gas-phase reaction Al(CH3CH(CH3)O)I2 → Al(CH3CH(CH3)O)I + I by r2SCAN+rVV10//PBE0-D3(BJ) (remark: not checked against measurements) => ΔHr(T = 298 K) 323.2 kJ/mol
wurtzite GaN (P63mc), Al on Ga's site next to a vacancy of Ga, charge -2, spin 1/2, about C1 symmetry, nucleus: Ga with 4 N at 1.94 to 1.96 Å, 4.74 Å from the atom with the most spin by DD-PBE0 on HSE06 geometries (remark: the isotropic part lacks core polarization) => ⁶⁹Ga isotropic hyperfine coupling 7.39 MHz, ⁶⁹Ga anisotropic hyperfine parameter b (A∥ = a + 2b) 1.94 MHz
elementary step CH2NH2* → CH2* + NH2* on TiN(100) with mixed N/Ti termination by rev-vdW-DF2 (remark: not checked against measurements) => ΔrE for separately adsorbed species 0.72 eV
a-InGaZnO (In:Ga:Zn = 1:2:1), Zn atom (bonded to 3 O; to 4 O without the defect; 2.32 Å from the defect) at an O vacancy holding one H (charge -1; as H on metal; the missing O was bonded to 1 Ga and 3 Zn; nearest metals Zn at 1.7 Å, Zn at 1.8 Å, Zn at 2.3 Å, Ga at 2.8 Å and In at 3.5 Å) by LAK on r2SCAN geometries (remark: such values missed their lab check; a learned potential made the glass; metals trap two of the electrons, and in HSE06 such forms are almost never as stable as charge +1) => zinc-67 quadrupolar coupling C_Q -50.8 MHz
Si40O40N18C10H14 model of amorphous SiOCN with 11 at.% hydrogen, reaction Si-N + HCl → Si-Cl + H-N of one molecule with one Si-N bond, at one 1.74 Å bond picked as typical, with the attacked Si bonded to 3 O and 1 N, and the leaving N to 1 H and 2 Si at angles of 107° and 139° to the bond, in the product by r2SCAN+rVV10 (remark: the glass is a bond-switching model; the attacked bond doesn't fully break) => Si(attacked)–N(leaving) distance 2.02 angstrom, distance between the attacked Si and the Cl of the molecule 2.24 angstrom, Cl(molecule)–H(transferred) distance 2.51 angstrom, internuclear distance r from the migrating H to the leaving-group N 1.04 angstrom
β-Si3N4 (P63/m), Zr on Si's site, net spin 0 μB at charge 0 and 1 μB at charge -1 by HISS (remark: such values missed their lab check) => vertical PL energy, conduction band electron captured by the defect at q = 0 0.78 eV, E_opt (vertical), electron photoionization to the conduction band from charge -1 2.51 eV, vertical emission energy for radiative hole capture at charge state -1 4.11 eV, vertical photoionization energy for hole emission from charge state 0 5.84 eV
clean W(110) single-crystal surface, ordered monolayer of the alkyne C8H6 (R-C≡CH → RCC* + ½ H2, R = phenyl) by BEEF-vdW on rev-vdW-DF2 geometries (remark: not checked against measurements; a small difference, which magnifies errors) => energy change per molecule added on taking the packing density from 3.54 to 4.04 per nm² (negative if energy is released) -3.1 eV, energy change per molecule added on taking the packing density from 4.04 to 4.72 per nm² (negative if energy is released) -2.7 eV
monoclinic HfO2 (P21/c), Ir on Hf's site, net spin 1 μB at charge -4 and 0 μB at charge -5, in a metastable form at charge -4 by r2SCAN (remark: it has rearranged away from the named sites; one charge is never the lowest (negative U); such energies were too low in their lab check) => E_opt (vertical), electron photoionization to the conduction band from charge -5 2.00 eV
α-Al2O3(0001) (hydroxylated, bridging OH: 15.3 nm⁻²), band of the rock of CH3 bonded to N (mixed with the antisymmetric deformation of CH3 bonded to N; the highest in wavenumber of 3 such; one mode per cell) at the reacting site after the step O-H* + SiMe2(NMe2)2 → O-SiMe2(NMe2)* + HNMe2, lateral cell size 1.4 nm² by rev-vdW-DF2 (remark: not checked against measurements; the product may have lower forms) => infrared intensity I⊥ (per cell, field perpendicular to the surface plane) 4.3 km/mol
clean TiN(100) versus amorphous SiO2 with a surface OH density of 4.1 per nm², initial uptake of (2,4-dimethylpentadienyl)(ethylcyclopentadienyl)ruthenium after the inhibitor butanal (100 Pa; a full layer wherever it stays), p_precursor = 10 Pa by transition-state theory on r2SCAN+rVV10 (no better than guessing on published processes) (remark: this method missed its lab check on sticking probabilities; first steps on ideal surfaces, not a film's selectivity; one patch of a glass that a learned potential made; the limits are for a further step that takes 1 s or no time; the slab has a lower form; this approach missed its lab check on selectivity; uptake on SiO2 is rough; uptake on TiN(100) may be too low) => lower limit of log10 of the uptake rate on TiN(100) over that on SiO2 at 150 °C -72.9, upper limit of the base-10 logarithm of the uptake rate on TiN(100) relative to SiO2 at 150 °C -65.1
[Zr(O2)(H2O)6]2+ cation in aqueous media, distorted dodecahedral, singlet, ligand bound by 2 O; ligand, in any protonation state: peroxide by B3LYP-D4/C-PCM with no outer waters => Zr–O(ligand) bond length 2.008 angstrom, shortest Zr–O(water) distance 2.253 angstrom, max. zirconium–water bond length r(Zr–Ow) 2.313 angstrom
substitutional I on one Al site 5.3 Å below the Al-terminated Al3Ta(110) surface by rev-vdW-DF2 (remark: this method missed its lab check on pure metals) => I-for-Al substitutional energy with μ(I) = E(HI, gas) − ½E(H2, gas) and μ(Al) = E(solid Al) per atom 3.83 eV
parallel-oriented MoS2 bilayer during a lateral shift of its top layer from AbA BcB to AbA CaC stacking, vertical pressure Pz = 8 GPa, site labels in bottom-up order, uppercase anions by r2SCAN+rVV10 (remark: not checked against measurements) => a (fixed at the monolayer value) 3.171 angstrom, change in the potential step ΔV = V(vacuum above) − V(vacuum below) 276.8 mV, magnitude of ΔP_2D/2 on switching (out-of-plane dipole per unit area) 1.225 pC/m, barrier height along the sliding path 55.60 meV per unit cell, E_barrier/A for interlayer sliding 6.384 meV Å⁻², maximum lateral force per unit area during interlayer sliding 1739 MPa
SiO2 layer on the (001) surface of silicon, Si atom (bonded to 1 O at 1.64 Å and 3 Si at 2.34 to 2.43 Å; bonded to the added O; 0.7 Å into the Si from the interface) at a Si dangling bond (backed by three Si, a model of the Pb1 centre) with added OH (charge 0; 0.5 Å into the amorphous SiO2 from the interface) in a stack by HSE06 ΔSCF (remark: atoms' shifts narrowly missed their lab check; one small model of the interface; the frozen core made Si's shifts 12% too large in test molecules) => EB(Si 2p, with defect) − EB(Si 2p, same atom without defect) 0.63 eV
HfO2 (polar orthorhombic, No. 29) doped with Y on 12.5% of cation sites and F on 6.25% of anion sites, zero stress, single Hf28Y4O60F4 SQS cell, homogeneous polarization switching with polar and spacer layers interchanged by r2SCAN+rVV10 (remark: not checked against measurements; another path to the same state is lower) => energy barrier for polarization reversal 116.2 meV per formula unit
Ca-doped polar orthorhombic Hf0.5Zr0.5O2 (Pca2₁) with Ca on 3.12% of cation sites and charge-compensating vacancies on 1.56% of O sites, (111) epitaxial film, +2% biaxial strain, alloy modeled by one Zr16Hf15CaO63 SQS, polarization reversal of 32 formula units along the lowest path found without constraints by PBEsol (remark: not checked against measurements) => energy barrier for polarization reversal 23.7 meV per formula unit
monoclinic ZrO2, fluorine replacing oxygen neighboring the fluorine interstitial, charge 0, on the O site with 3 Zr at 2.05 to 2.16 Å, atom: F with 3 Zr at 2.20 to 2.35 Å, 1 F at 2.24 Å and 5 O at 2.39 to 2.63 Å, part of the defect by r2SCAN ΔSCF (remark: such values missed their lab check, which had only other elements) => F 1s core-level binding energy shift relative to substitutional F on the O site in charge state +1 -1.03 eV, initial-state component of the F 1s XPS chemical shift, referenced to fluorine substituting for oxygen in the +1 charge state -0.93 eV, final-state contribution to the F 1s core-level shift relative to F on the O site in charge state +1 -0.10 eV
acid hydrolysis of the Ga–As bond in the GaAs cluster model Ga(OH)2(H2O)-AsH2 by aqueous H3O⁺, hydrolysis in 1 M etchant with 2 extra explicit solvent waters by PBE0-D3(BJ)/SMD//B3LYP-D4 (remark: this method missed its lab check; the metal has fewer neighbors than in many solids, so may react far more easily than its film; the metal may hold too few waters; ωB97M-V's barriers on metals are below measured ones) => effective activation Gibbs energy at 25 °C (maximum rise above the lowest preceding minimum, reactants included) 62.4 kJ/mol, log10(k_Eyring/s⁻¹) per bond at 25 °C with 1 mol/L etchant 1.9
second transition state in the aqueous cleavage of the Sn-O bond of Sn(OH)3-OIn(OH)2(H2O) (a cluster model of an oxide of In, Ga, Zn or Sn, such as IGZO or ITO) by HF with H3O⁺, 3 further explicit waters, etchant at 1 mol/L, its parts already together, a path on which the metal first binds the new group; at this point: Sn-O breaks by ωB97M-V/SMD//B3LYP-D4 => Sn-O Wiberg bond order (bond to the leaving group) 0.05, intrinsic atomic orbital (IAO) charge on the Sn center 1.99 e, intrinsic atomic orbital (IAO) charge of the departing oxygen -0.93 e
lone tantalum atom on a free-standing one-layer 1T-ZrS2 membrane with two S vacancies, one in each face and as near each other as possible by rev-vdW-DF2 on r2SCAN+rVV10 geometries (remark: the same calculation in r2SCAN+rVV10 missed its lab check; includes a lasting relaxation of the sheet; the empty opening is metastable; a lower state that displaces an atom of the sheet isn't counted) => E_sheet + E_free atom − E_sheet+atom at the most stable site 6.34 eV, energy relative to an adatom on the pristine sheet at its deepest site -0.26 eV
Si-H bond oxidation by H2O2 in aqueous solution (Si cluster model SiH2(SiH3)-H), oxidation by a one-step mechanism, 1 mol dm⁻³ etchant, 3 explicit water molecules added by PBE0-D3(BJ)/SMD//B3LYP-D4 (remark: this method missed its lab check) => free energy of the pre-reaction complex with respect to the isolated reactants at 25 °C 29.0 kJ/mol, relative free energy of the TS (Si-H and O-O cleavage with Si-O and H-O formation, separated reactants = 0, 25 °C) 132.1 kJ/mol, G_rel of the product complex (25 °C, reference: infinitely separated reactants) -389.3 kJ/mol
amorphous SiO2 network averaging 1/6 OH group per Si atom (model stoichiometry Si36O75H6), one Kr atom, at rest in the lowest-energy site of one cell, centered 3 Å from the nearest atom of the pristine glass, shortest contact Kr–O 3.15 Å by r2SCAN+rVV10 (remark: the glass is a bond-switching model) => net atomic charge on Kr (Bader) 0.02 e, maximum host-atom displacement 0.16 angstrom, glass strain energy 0.03 eV
ZnCl2* on Ni(111) by rev-vdW-DF2 (remark: this method missed its lab check; some starts fell apart, so it may be short-lived) => chemisorption or physisorption energy (negative if bound) -1.69 eV, formation energy w.r.t. Zn(s) + HCl(g) + H2(g) -2.48 eV
Si2N2O (#36), aluminum replacing silicon neighboring the hydrogen interstitial, charge 0, C1 symmetry, local vibrational mode: the 2nd highest of 2, mostly of atoms other than the defect's H, in a phonon gap by HSE06 at r2SCAN's lattice (remark: its lab check passed, but had no case like this; may lie within the host's longitudinal optical band) => harmonic frequency 824 cm^-1